Computed values

CaAs3 [#2] was studied in r2SCAN, where its maximum zone-center phonon frequency without the nonanalytic correction equals 258 1/cm, its minimum optical vibrational frequency equals 43 1/cm and its frequency of Ca vibrating in phase with its periodic images equals 154.9 1/cm.